{"compound": "gaseous Co(CF3)(CO)3", "system": "name: tricarbonyl(trifluoromethyl)cobalt", "method": "ωB97M-V//ωB97X-D3(BJ)", "remark": "a ground state's spin is unsure", "GS spin multiplicity": 1}
{"compound": "SiH(NMe2)3 adsorbed on hydroxylated bixbyite In2O3(111), with 3.4 bridging OH per nm²", "system": "coverage 0.56 per nm², reacted: split into SiC4H12N2 (on O) and C2H7N (unbound), 1 Si-H and 1 Si-N bonds opened and 1 N-H bond formed", "method": "rev-vdW-DF2//r2SCAN+rVV10", "remark": "not checked against measurements; electrons probably enter the slab's conduction band, so it's sensitive to the cell and method; other products may be lower", "ΔE_ads, reactive, from the gas phase (exothermic < 0) [eV]": -2.32}